* BaPb₃Al₂Nb₂O₁₂ (I4mm): PBEsol (remark: doubtful) electron effective mass 0.41 m_0
* Hf₃SSe₅ (R3), +0.5% equibiaxial strain in (0001): HSE06@PBE calculated direct band gap 2.135 eV
* rhombohedral bismuth iron oxide, at 10 GPa: LDA+U (remark: doubtful) reciprocal of the direction-averaged inverse hole effective mass 1.359 m_0
* Li2IrO3 (C2/m): LDA (remark: doubtful: the gap is so narrow that the bands may be crossed or inverted) calculated electronic band gap 0.1 eV